Simulation summary

formula; symmetry; case; functional; electron effective mass [mₑ]
GeS2; I-42d; +2% biaxial strain in the (100) plane; HSE06; 0.51